{"compound": "Pt2Cu", "space_group": "No. 139", "method": "r2SCAN meta-GGA", "volume [Å³ per atom]": 14.1}
{"compound": "Y2SiS", "space_group": "I41/amd", "method": "DFT (PBEsol)", "computed band gap [eV]": 0.00}
{"compound": "Hg3ZnTe4", "space_group": "Amm2", "method": "Stillinger-Weber (force field)", "volume [Å³ per atom]": 32.3}
{"compound": "ScY4N5", "space_group": "I4/m", "method": "r2SCAN meta-GGA", "computed band gap [eV]": 0.55}